Calculated properties

amorphous InGaZnO4 quenched at 270 K/ps, In atom (neighbours O at 2.07, 2.13, 2.21, 2.29, 2.39 and 2.51 Å; nearest metal Ga at 3.08 Å; 4.06 Å from the defect) at an O vacancy (charge +1; the missing O was bonded to 2 In and 1 Ga; nearest metals Ga at 1.3 Å, In at 2.3 Å, In at 3.0 Å, Zn at 3.1 Å and Zn at 3.6 Å)
functional: HSE06 on r2SCAN geometries
remark: not checked against measurements; a learned potential made the glass; it may ionize in a larger cell; this method's Ga and In couplings were 30 to 70% too small in two measured radicals; the isotropic part lacks core polarization; this form is never the stable one in HSE06
a_iso(¹¹⁵In): 222 MHz
principal value of A(¹¹⁵In) with the smallest magnitude: 219 MHz
principal ¹¹⁵In hyperfine coupling constant of intermediate magnitude: 220 MHz
¹¹⁵In A-tensor principal value (largest by absolute value): 227 MHz